Q: What does r²SCAN+rVV10 give for the etch step (*O)3Si(CH3) + CF3(g) → (*O)3Si(CH2•) + CHF3(g) (CF3• taking H) on α-cristobalite SiO2(101) with 4.9 single silanols per nm² (1.63 nm² cell) (remark: not checked against measurements)?
A: The adsorption energy before reaction (negative if bound) is -0.28 eV, the reaction energy (from the separated reactants to the separated products) is -0.09 eV, the reaction energy (from the separated reactants to the adsorbed products, before desorption) is -0.39 eV and the desorption energy of the gaseous product is 0.31 eV.